compound  system  theory  distance from the Si solute to the nearest Ru atom [Å]  Si solute charge from Bader analysis [e]  Voronoi atomic volume of segregated Si [Å3]
Ru Σ7 (0001) twist GB (hcp) with Si  ground-state solute position, one solute per 1.33 nm² of boundary  r2SCAN  2.41  0.44  13.9